First-principles data

[rev-vdW-DF2] adsorbed Al(acac)(CH3) on molybdenum (321), acac: acetylacetonate (remark: this method missed its lab check): formation energy ΔE_f with respect to solid aluminum and gaseous CH4, H2O and H2 = 0.99 eV
[r2SCAN+rVV10 with PBEsol's Born charges and ε∞] Ruddlesden-Popper Sr4Ti3O10 with 4 Ca for Sr in 2 formula units, lowest arrangement found, stress-free, space group Aea2, the ideal Ruddlesden-Popper cell's axes a ≤ b, single domain at 0 K and fixed strain (remark: this method missed its lab check; the Ruddlesden-Popper cell can't hold tilts that may lower it; the cell is polar, so this may be a frozen ferroelectric's response): smallest principal value of the zero-frequency dielectric tensor = 38.1, middle eigenvalue of ε_static = 112, max. principal static k-value = 179